First-principles data

| Crystal | Symmetry | Method | Result |
|---|---|---|---|
| CrN2 | No. 194 | Boltzmann equation in r2SCAN | coherence fraction κC/(κP + κC) at 300 K from r2SCAN BTE calculations 0.05 %; ratio of κL in the most conductive direction to that in the least conductive at 300 K (Boltzmann transport, r²SCAN) 1.23; lowest principal lattice thermal conductivity at 300 K from the phonon Boltzmann equation with r2SCAN force constants 165.84 W/(m·K); r2SCAN BTE mode-averaged phonon linewidth normalized by frequency at 300 K 0.19 %; lattice thermal conductivity (κxx + κyy + κzz)/3 at 300 K in r2SCAN 178.6 W/(m·K) |
| SbS2 | No. 12 | Boltzmann equation in r2SCAN+rVV10 | coherence fraction κC/(κP + κC) at 300 K from r2SCAN BTE calculations 16.26 %; r2SCAN BTE mode-averaged phonon linewidth normalized by frequency at 300 K 6.67 %; κl,avg (300 K, phonon BTE, r2SCAN) 1.78 W/(m·K) |
| SnGeS2 | No. 11 | Boltzmann equation in r2SCAN+rVV10 | coherence fraction κC/(κP + κC) at 300 K from r2SCAN BTE calculations 6.47 %; ratio of κL in the most conductive direction to that in the least conductive at 300 K (Boltzmann transport, r²SCAN) 4.06; lowest principal lattice thermal conductivity at 300 K from the phonon Boltzmann equation with r2SCAN force constants 1.14 W/(m·K); r2SCAN BTE mode-averaged phonon linewidth normalized by frequency at 300 K 1.82 %; κl,avg (300 K, phonon BTE, r2SCAN) 2.37 W/(m·K) |
| IrSc2O6 | No. 136 | Boltzmann equation in r2SCAN | coherence fraction κC/(κP + κC) at 300 K from r2SCAN BTE calculations 2.52 %; r2SCAN BTE mode-averaged phonon linewidth normalized by frequency at 300 K 1.64 % |